Computed values

4H-SiC, C interstitial, 4H polytype, charge state +2, point group Cs
functional: PBEsol at r2SCAN's lattice
C-C bond distance at the defect site: 1.276 Å